First-principles data

tetragonal Na2H4GaO4Cl (P4/nmm) by mBJ -> theoretical minimum direct band gap 7.460 eV
La4H11F (Cm) by r2SCAN-L -> theoretical minimum direct band gap 2.485 eV